Mo4S3Se2Te3 [Pm, no. 6], +3% (001) biaxial strain / PBE+D3(BJ) / d_max from S to its first coordination shell 2.446 Å / out-of-plane strain ε_⊥ for the (001) orientation -1.398 %
Ga2InP2As [Imm2], -0.8% uniaxial strain along [100] / PBE+D3(BJ) / calculated direct band gap 0.676 eV
Ge2SbGaTe5 [P3m1, no. 156], +0.75% (0001) biaxial strain / LDA+SOC / electronic DOS in a window of about ±0.2 eV centered on the Fermi energy 0.317 states/eV per atom
Pb2OTe [R-3m, no. 166] / DFT (PBE) / atomic volume 25.6 A^3/atom
wurtzite SiGe, -4.5% axial strain in the [11-20] direction / PW91 / calculated band-gap energy 0.00 eV [expt.: Si0.5Ge0.5 (alloy, amorphous): optical gap 1.43 eV (film, hydrogenated a-Si,Ge:H, about 50 at.% Ge, magnetron sputtered, Tauc plot)]
FeNi3B3 [Cc] / DFT (PBE) / atomic volume 8.5 A^3/atom
BiSbSeTe2 [R3m, no. 160] / PBE+D3 / formation enthalpy -0.28 eV/atom
Mn5FeSn2 [Amm2, no. 38], in the unit cell of Mn5FeGe2 / r2SCAN+rVV10 / magnetization M 2.35 μB/atom
WMoSeTe3 [P3m1], -1% biaxial strain in the (0001) plane / HSE06@PBE / calculated band-gap energy 1.09 eV
WSiC2 [P3m1], at 4 GPa / DFT (PBEsol) / calculated band-gap energy 0.00 eV
Ho5Eu3FeGa3 [P63mc, no. 186] / PBE+U / atomic volume 26.9 A^3/atom
W2S3Se [P3m1, no. 156] / PBE+D3(BJ) / calculated band-gap energy 0.84 eV
WMoN2 [Pmm2, no. 25], -0.5% axial strain in the [001] direction / DFT (PBE) / d_max from W to its first coordination shell 2.199 Å / mean transverse strain ε_trans 0.114 %
GaInP2 [P3m1, no. 156] / GW (G0W0@PBE) / calculated band-gap energy 1.48 eV [expt.: GaInP2 (phase not stated): band gap 1.8 eV]
MoNiCuAl [Pmmm, no. 47], -0.5% (001) biaxial strain / DFT (PBEsol) / atomic volume 12.8 A^3/atom
Lu2CdS4 [Fd-3m, no. 227] / PBEsol+D3(BJ) / formation enthalpy -1.82 eV/atom
Pb2CaCl6 [I4/mmm] / DFT (PBEsol) / hole conductivity effective mass (directional harmonic mean) 2.275 m0
In2GaPAs2 [Immm, no. 71], at 2 GPa / DFT (PBEsol) / electronic DOS in a window of about ±0.2 eV centered on the Fermi energy 0.513 states/eV per atom
In2GaAlO6 [R3, no. 146] / DFT (PBEsol) / unit cell dimension a 5.177 Å / length of lattice vector c 14.05 Å / mass density 6.451 g/cm3 / average distance from each atom to its closest neighbor 1.964 Å / minimum first-shell distance around In 2.102 Å / d_max from In to its first coordination shell 2.294 Å
HfS2, sheet, +2% uniaxial strain along a shortest lattice vector, other dimensions held / PET-OMat-S (machine-learned potential) / energy difference ΔE with respect to the unstrained lattice 3.581 meV atom⁻¹ / uniaxial stress as force per unit width (positive for tension) 1.453 N/m
Ga2AlAs3 [Imm2, no. 44], (001) biaxial strain, ε_∥ = +2%, ε_⊥ = 0 / GLLB-SC / calculated band-gap energy 1.27 eV
Ti2NbGe6 [C222] / DFT (PBEsol) / electronic DOS in a window of about ±0.2 eV centered on the Fermi energy 0.342 states/eV per atom
In2Sb2STe5, sheet, on the lattice of Bi2Sb2STe5 / HSE06@PBE / calculated direct band gap 1.154 eV
Mg6ZnO7 [C2/m, no. 12] / DFT (PBE) / calculated direct band gap 4.104 eV